| Compound | Case | Functional | Height of Al above the clean surface's top atoms [Å] | Displacement of Al from the lattice site [Å] | Distance from Al to the nearest Si [Å] | Bader charge of Al [e] | Largest displacement of a host atom [Å] |
|---|---|---|---|---|---|---|---|
| one Al atom filling a single Co vacancy 0.7 Å beneath the Si-terminated (111) facet of CoSi₂ | Al shifts off the site during geometry optimization | rev-vdW-DF2 | 0.26 | 0.95 | 2.43 | 1.47 | 0.29 |